## SiO₂(101) (α-cristobalite, 4.9 single silanols/nm²), band of the umbrella of CH3 bonded to Al (2 modes per cell) at the reacting site after the step Hf-O-H* + AlMe3 → Hf-O-AlMe2* + CH4 (earlier: HfCl4 binds at O-H and loses Cl as HCl, then H2O replaces the grafted group's Cl with OH, releasing HCl (three times)), slab model with a cell area of 1.6 nm²
r2SCAN+rVV10 results
remark: not checked against measurements; the product may have lower forms
absolute IR intensity A per cell (E-field perpendicular to the surface): 32 km/mol